Computed values

Zr4C2SbS [P-6m2, hexagonal] | r²SCAN | density of electronic states g(E) within roughly 0.2 eV on either side of the Fermi level 0.366 states/eV per atom
BaInGe [C2/m] | HSE06 | calculated energy gap 0.00 eV
Rh3Zn [P6_3/mmc, hexagonal], fixed Cu3Zn cell | r2SCAN+SOC | calculated energy gap 0.00 eV
CaMgTe2 [R-3m] | PBEsol | min. optical phonon freq. at Γ (imag. as negative) 81.66 cm-1 | mean electronic dielectric constant ε∞ 7.672 | isotropic average of the lattice thermal conductivity tensor at 300 K 3.917 W/mK | in-plane (⊥ c) lattice thermal conductivity at 300 K 3.686 W/mK | lattice thermal conductivity κL along c at 300 K 4.380 W/mK | Tr(κL)/3 at 300 K with zero isotopic mass variance 3.998 W/mK
BaHfBi2 [R-3m, rhombohedral], biaxial ε∥ = -2%, (0001) plane | PET-OMat-S (machine-learned potential) | min. optical phonon freq. at Γ (imag. as negative) 68.49 cm-1
ZrSn3S8 [R-3m, rhombohedral] | GAM | calculated energy gap 0.90 eV
CaCuF6 [R-3, rhombohedral], biaxial ε∥ = -0.8%, (0001) plane | SevenNet-l3i5 (machine-learned potential) | E(ε) − E(0) 0.092 meV atom⁻¹ | average in-plane stress (σxx + σyy)/2 (tensile > 0) -0.131 GPa
AgMgVSO3 [P1, triclinic] | r²SCAN | cell volume per atom 17.5 A^3/atom
B3N2P [I-4m2, tetragonal], under uniaxial strain of +4.5% in the [100] direction, other dimensions fixed | PBEsol | average nearest-neighbor distance 1.680 angstrom | distance from phosphorus to the closest atom in its first coordination shell 1.870 angstrom | longest P–X distance (X = first-shell neighbor) 1.901 angstrom
Ta2WO8 [Cm, monoclinic] | HSE06+BSE | binding energy of the lowest zero-momentum exciton 0.610 eV | 589 nm refractive index with excitonic contributions included 2.346
Au5Cu [P-3m1, trigonal] | HSE06 | density of electronic states g(E) within roughly 0.2 eV on either side of the Fermi level 0.238 states/eV per atom
In4GaAsBi4 [Imm2, orthorhombic] | PBEsol (remark: doubtful; metallic, and in good metals electrons carry most of the heat; the lattice part leaves out scattering by electrons, so may be too high) | isotropic average of the lattice thermal conductivity tensor at 300 K 1.891 W/mK | Tr(κL)/3 at 300 K with zero isotopic mass variance 1.892 W/mK
ZrMoSi2 [P2_1/m, monoclinic] | PET-OMat-S (machine-learned potential) (remark: doubtful: it relaxed to a cell whose proportions differ from the given one's by over 8%) | cell volume per atom 15.9 A^3/atom
delafossite PdCoO2 [R-3m, rhombohedral], ε_[0001] = +1.5%, uniaxial | PET-OMat-S (machine-learned potential) | E(ε) − E(0) 3.294 meV atom⁻¹ | tension-positive uniaxial stress 6.691 GPa
BaSrCa2Si2 [Pmn2_1, orthorhombic] | PBEsol | formation energy -0.46 eV per atom
Zr2TiS3Se3 [P3m1] | r2SCAN+rVV10 | min. optical phonon freq. at Γ (imag. as negative) 22.81 cm-1
WNi4 [I4/m], -1.2% uniaxial strain along [110] | r²SCAN | min. optical phonon freq. at Γ (imag. as negative) 179.9 cm-1
BaAg2SiS3Se [Cm, monoclinic] | r²SCAN | electron effective mass m* 0.23 m0
Sr3AsIBr2 [P4/mmm, tetragonal] | MS-B86bl | formation energy -1.77 eV per atom
Pt5InGa [P4/mmm, tetragonal] | PBEsol | min. optical phonon freq. at Γ (imag. as negative) 63.09 cm-1 | c-axis electron-phonon resistivity at 300 K 24.73 μΩ·cm | EPC constant λ 0.476 | electron mean free path λ (300 K) 6.012 nm
CaZnGe [P6_3mc, hexagonal], 0.5 GPa | r²SCAN (remark: doubtful: it relaxed to a cell whose proportions differ from the given one's by over 8%) | calculated energy gap 0.00 eV
Pb2MgSnSe4 [P2/m] | HSE06 | cell volume per atom 26.7 A^3/atom
AgBS2 [C2/m, monoclinic] | HSE06 | formation energy -0.16 eV per atom
WRh [Pmma, orthorhombic] | optB88-vdW | density of electronic states g(E) within roughly 0.2 eV on either side of the Fermi level 0.726 states/eV per atom | Fermi-surface average of vF 5.283 10⁵ m/s